DFT results

Hf3Ge2 [P4/mbm] | r²SCAN+rVV10 | formation energy -0.79 eV/atom
tetragonal Ta5Si3 | GGA-PBE | formation energy -0.62 eV/atom; vs measured: formation enthalpy = -334.7 kJ/mol, or -0.43364 eV/atom (298 K)